{"compound": "α-cristobalite SiO2(101) with 4.9 single silanols per nm²", "system": "band of the O-H stretch of hydrogen-bonded OH bonded to Si (the lower in wavenumber of 2 such; one mode per cell) at the reacting site after the step O-MoCl4* + H2O → O-MoCl3(OH)* + HCl (earlier: MoCl5 binds at O-H and loses Cl as HCl), 1.6 nm² cell", "method": "DFT (PBEsol)", "remark": "the product may have lower forms", "average length of the bonds undergoing the stretching vibration [Å]": 0.994}
{"compound": "encounter complex for gas-phase conversion of RhF6 and BCl3 into RhClF5 and BCl2F by ligand exchange", "system": "quartet spin state", "method": "ωB97X-D3(BJ)", "B–F distance (bond formed in the reaction) [Å]": 1.41, "Mayer bond index of the B-F bond that the reaction creates": 0.86}
{"compound": "amorphous Ga-Zn-O with Ga:Zn = 5:1", "system": "O atom (neighbours Ga at 1.85 Å (which has 4 O), Ga at 1.87 Å (4 O), Ga at 2.03 Å (4 O); 2.97 Å from the defect) at an O vacancy (charge +2; the missing O was bonded to 3 Ga and 1 Zn; nearest metals Ga at 1.9 Å, Zn at 2.4 Å, Ga at 2.4 Å, Ga at 2.5 Å and Ga at 3.2 Å), 1 eV broadening, energies calibrated against the measured ZnO peak", "method": "r2SCAN with half a core hole", "remark": "not checked against measurements; a learned potential made the glass", "maximum cross-section σ_max of the 1st of 5 O K-edge absorption peaks [Mb]": 0.94, "O K-edge XAS intensity at the top of peak 2 of 5 (as a cross section) [Mb]": 0.83, "O K-edge XANES peak cross-section (peak 3 of 5) [Mb]": 0.90, "photoabsorption cross-section σ at O K-edge peak 4 of 5 [Mb]": 0.74, "photoabsorption cross-section σ at O K-edge peak 5 of 5 [Mb]": 0.77}
{"compound": "AlI adsorbed on Al/Rh-terminated RhAl(110) precovered with 13.8 F per nm²", "system": "1.01 nm² cell", "method": "rev-vdW-DF2", "remark": "the surface itself rearranges; the layer rearranges into a lower form than its reference; an adsorbed state may be short-lived; may include a further rebuilding of the surface; the layer is metastable", "sum of net atomic Bader charges over the adsorbate [e]": 1.94, "change in surface work function after adsorption [eV]": -1.02, "maximum harmonic vibrational wavenumber of the adsorbate [cm-1]": 414}
{"compound": "molybdenite (molybdenum(IV) sulfide)", "space_group": "P6_3/mmc, no. 194", "system": "gold substituting for molybdenum", "method": "HSE06 hybrid DFT", "remark": "spin-orbit coupling matters here, and is left out; less sure for a partly filled d or f shell; a charge may not be stable; a lower state may be missing", "(-1/-2) level's depth below the conduction band minimum [eV]": 0.08}
{"compound": "In-Ga-Zn oxide (amorphous, 2:3:1 metal atomic ratio)", "system": "O atom (bonded to 2 In and 1 Ga; 3.99 Å from the defect) at an O vacancy holding one H (charge -1; as H on metal; the missing O was bonded to 1 In, 2 Ga and 1 Zn; nearest metals Ga at 1.6 Å, Ga at 1.8 Å, Zn at 2.5 Å, In at 2.8 Å and Ga at 3.3 Å)", "method": "r2SCAN meta-GGA", "remark": "such values missed their lab check; a learned potential made the glass; metals trap two of the electrons, and in HSE06 such forms are almost never as stable as charge +1", "¹⁷O quadrupolar coupling constant C_Q [MHz]": -2.45, "asymmetry parameter of the nuclear quadrupole interaction": 0.62}
{"compound": "fluorinated monoclinic HfO2(-111), with 18.3 F per nm²", "system": "C atom (bonded to 3 H and Al; one of 2 alike) of intact adsorbed AlMe3, coverage 0.76 per nm²", "method": "r2SCAN+rVV10", "remark": "the surface is metastable, as it has a lower form; partly dissociated, with a bond stretched by over 18%; at best metastable, as a reacted form is lower; a bond of the surface opens", "internuclear distance of the carbon-hydrogen bond [Å]": 1.09, "internuclear distance of the carbon-aluminum bond [Å]": 1.93, "vertical position with respect to the top non-H surface atom prior to adsorption [Å]": 2.7}
{"compound": "SiH2I adsorbed on Ru/Si-terminated CsCl-type RuSi(110) precovered with 14.4 Si per nm²", "system": "0.97 nm² cell", "method": "rev-vdW-DF2", "remark": "the surface itself rearranges", "sum of net atomic Bader charges over the adsorbate [e]": -0.14, "change in surface work function after adsorption [eV]": 0.30, "maximum harmonic vibrational wavenumber of the adsorbate [cm-1]": 2137}
{"compound": "V_O in a-Sn-Zn-O (Sn:Zn = 1:2)", "system": "O coordination 1 Sn + 3 Zn, mean of 6 sites, Fermi level at EC, versus ½O2", "method": "HSE06 hybrid DFT", "remark": "a learned potential made the glass; not checked against measurements", "formation energy of the defect in the +2 charge state [eV]": 3.39}
{"compound": "pristine W(110) slab", "system": "band of the skeletal bend at CH bonded to two C and Ru (the lower in wavenumber of 2 such; 2 modes per cell) at the reacting site after the step RuCp2 → Ru(C5H5)* + C5H5*, 1.1 nm² per periodic cell", "method": "DFT (PBEsol)", "remark": "such values missed their lab check in r2SCAN+rVV10; the product may have lower forms", "intensity-weighted average harmonic wavenumber [cm-1]": 569}
{"compound": "5-atom Re cluster on the Ag(111) surface", "system": "lowest-energy flat-lying configuration", "method": "r2SCAN+rVV10", "remark": "the flat form isn't level", "closest Re···Re contact within the cluster [Å]": 2.27, "minimum distance to surface Ag atoms [Å]": 2.69, "Bader charge transfer from the cluster to the support (positive when the cluster loses electrons) [e]": 0.41, "ms of the cluster (Hirshfeld, net) [Bohr magnetons]": 0.3, "adhesion energy relative to the free cluster frozen in its supported geometry (positive = bound) [eV]": 8.29}
{"compound": "3C-SiC", "space_group": "F-43m", "system": "W on Si's site, neutral, 2 unpaired electrons, 1e20 defects/cm³", "method": "PBEsol (partly with r2SCAN force constants) + T-matrix and Boltzmann transport", "remark": "the same calculation in r2SCAN missed its lab check; leaves out scattering by the defect's spin or reorientation; from a small supercell, whose images affect the defect strongly; the force constants are rough; sensitive to a small gap between the defect's levels", "lattice thermal conductivity κL at 300 K for a boundary mean free path of 20 nm [W/(m K)]": 29.6, "lattice thermal conductivity κL at 300 K for a boundary mean free path of 100 nm [W/(m K)]": 65.0, "lattice thermal conductivity κL at 300 K for a boundary mean free path of 1000 nm [W/(m K)]": 102}